Calculated properties

Task: estimate the r²SCAN result for orthorhombic strontium niobium oxide (SrNb6O16) (Amm2).
Answer: me*[100] 0.33 m_e, me*[010] 2.4 m_e and electron effective mass along [001] 2.8 m_e

Task: estimate the r2SCAN+rVV10 result for orthorhombic strontium palladium antimonide (Sr2Pd3Sb3) (Immm).
Answer: volume-normalised absorption cross-section of a small spherical particle in water over 400–700 nm 19 μm²/μm³ and volume-normalised absorption cross-section of a small spherical particle in water over 700–1350 nm 9.2 μm²/μm³